Experimentally, unstrained HfSi2 (Cmcm) has a band gap of 0 eV (metallic, no gap). According to HSE06, hexagonal HfSi2 (P6_222, hexagonal) (using the TiSi2 cell parameters) has a calculated bandgap of 0.00 eV.